DFT results

1. Sc4SSe5 in C2/m: r²SCAN lattice constant a 16.63 Å, lattice constant b 3.822 Å, lattice constant c 7.743 Å, density 4.221 g/cm³, mean distance to the nearest neighbour 2.633 Å, β of the conventional cell 104.1 °
2. strontium iron tin oxide (Sr3Fe2SnO9) in P-3m1: PBEsol+DMFT theoretical band gap 0.00 eV
3. Li2SnGeS4 in Cm, -1% biaxial strain in the (100) plane: r²SCAN energy relative to the unstrained cell 1.273 meV/atom, mean in-plane stress, positive in tension -0.869 GPa
4. AlInPSb in Pmmm: mBEEF (remark: doubtful) mean Fermi velocity 8.893 10⁵ m/s
5. C16H48Ge4Tl2P2 in P-1: HSE06+D3 volume 10.5 Å³/atom
6. BaTiP2 in P4/nmm: HSEsol theoretical band gap 0.00 eV
7. intermetallic CoPt4Zn in P4/mmm: GGA-PBEsol elastic constant C11 432.9 GPa, elastic constant C12 126.9 GPa, elastic constant C13 198.0 GPa, elastic constant C33 317.9 GPa, elastic constant C44 104.0 GPa, Poisson's ratio (Hill average) 0.331
8. intermetallic La10Ag8LiZn in I4/mmm: GGA-PBEsol theoretical band gap 0.00 eV
9. MoSi2C3 in Cmc21: RPA@r2SCAN formation energy 0.19 eV/atom
10. Cs2SCl2Br4 in I4/mmm: r²SCAN volume 33.4 Å³/atom
11. Re2Sn2Se5Te3 in P3m1, under 4 GPa pressure: vdW-DF-C09 (remark: doubtful: the average over energy may be far from the value at the Fermi level itself, and can even change the other way) density of states within about 0.4 eV of the Fermi level 0.582 states/eV per atom
12. intermetallic AuNi2InSn4 in P-3m1, biaxially strained by +1% in the (11-20) plane: r²SCAN lattice constant a 4.261 Å, lattice constant c 10.74 Å, density 8.977 g/cm³, mean distance to the nearest neighbour 2.648 Å, shortest distance from In to its first shell of neighbours 2.695 Å, longest distance from In to its first shell of neighbours 2.695 Å
13. SiTe2 (silicon ditelluride) in P63/mmc: HSE (remark: doubtful: it includes the strain energy of another functional's geometry) energy relative to the octahedral (1T) structure 272.8 meV/atom
14. AgSc2CSn in P4/mmm: r²SCAN volume 18.1 Å³/atom
15. hafnium cobalt selenide (Hf6CoSe2) in P-62m: OFR2 (remark: doubtful: it includes the strain energy of another functional's geometry) formation energy -0.66 eV/atom
16. vanadium tungsten oxide (V2WO8) in Cmm2, biaxially strained by +0.5% in the (001) plane: r²SCAN theoretical band gap 1.22 eV